AgGa2La2 in P4/mbm, no. 127, (100)-oriented surface, 10.6 Å slab by DFT-r2SCAN => mean distance to the closest neighbouring atom 2.918 Å, distance between the top and bottom atomic planes of the slab 9.540 Å, shortest interatomic contact 2.704 Å